We ran B2GP-PLYP-D3(BJ)//ωB97X-D3(BJ) on the ionizing electron–BH(CO) collision producing BH + CO⁺ + 2e in the gas phase (remark: not checked against measurements) and found that its Eth (thermochemical, 0 K) is 16.03 eV.

We ran PBEsol on Mg-doped polar orthorhombic HfO2 (Pca2₁) with Mg on 3.12% of cation sites and charge-compensating vacancies on 1.56% of O sites (clamped to the polar phase's (001) plane at -1% biaxial strain, in its own lowest orientation, one quasi-random Hf31MgO63 cell) (remark: not checked against measurements) and found that its shortest lattice parameter of the pseudocubic cell is 4.965 Å, its intermediate pseudocubic lattice constant is 5.086 Å and its max(apc, bpc, cpc) is 5.168 Å.

We ran B3LYP-D4/C-PCM on the third intermediate in the aqueous cleavage of the Si-N bond of Si(NHSiH3)2F-NHSiH3 (a cluster model of silicon nitride) by acid hydrolysis with H3O⁺ (3 further explicit waters, etchant at 1 mol/L, associative path; at this point: adduct) and found that its Si–N(leaving group) distance is 1.980 Å, its interatomic distance between Si and O in the new bond is 1.659 Å and its entering group–reaction centre–leaving group bond angle is 85 degrees.

We ran ωB97M-V//ωB97X-D3(BJ) on gaseous RuH(PF3)4 (name: hydridotetrakis(trifluorophosphine)ruthenium) and found that its E(cation//cation) − E(cation//neutral) is -0.96 eV and its ΔE for anion relaxation from the neutral equilibrium structure is -0.97 eV.

We ran RPBE//rev-vdW-DF2 on the reaction AlF* → Al* + F* on the Al/Co-terminated CoAl(110) surface (remark: this method puts whole depositions too far uphill) and found that its reaction energy with each species adsorbed separately is 1.63 eV.

When the (Al_Zr + V_O) complex in monoclinic ZrO2 (No. 14) (charge -1, on the O site with 4 Zr at 2.15 to 2.27 Å, atom: Zr with 6 O at 2.07 to 2.30 Å, 2.1 Å from the defect) is calculated with r²SCAN ΔSCF (remark: such values missed their lab check, which had only other elements), the Zr 3d core-level shift relative to the perfect crystal is -1.27 eV, the initial-state contribution to the Zr 3d core-level shift relative to the perfect crystal is -0.69 eV and the core-hole screening component of the zirconium 3d XPS chemical shift vs. the defect-free crystal is -0.58 eV.

We ran transition-state theory on HSE06-D3(BJ)//r²SCAN+rVV10 on the reaction O-H* + MoCl5 → O-MoCl4* + HCl at a full inhibitor layer of (dimethylamino)trimethylsilane (bound by SiMe3(NMe2) + H* → SiC3H9* + C2H7N; 2.7 per nm²), less one molecule per cell, on amorphous Al2O3 with 7.2 OH/nm² (1.11 nm² cell, gas at 10 Pa) (remark: not checked against measurements; one patch of a glass that a learned potential made; the slab has a lower form; with estimated vibrations) and found that its log10 of the net rate per site in s⁻¹ at 250 °C, for this reaction in the absence of competing ones is 4.1, its log10 of the net rate per site in s⁻¹ at 400 °C, for this reaction in the absence of competing ones is 4.1 and its log10 of the net rate per site in s⁻¹ at 550 °C, for this reaction in the absence of competing ones is 4.0.

We ran HSE06 on the (In_Hf + V_O) complex in m-HfO2 (on the O site with 3 Hf neighbours at a mean 2.08 Å, net spin 0 μB at charge -1 and 1 μB at charge -2) (remark: such energies were too low in their lab check) and found that its vertical photoionisation energy for electron release from charge state -2 is 1.13 eV.